r2SCAN meta-GGA run on Ni6VW (P4/mmm, #123) finished: density = 10.84 g/cm³, cohesive energy = 5.20 eV/atom, states at Fermi level = 0.539 per eV per atom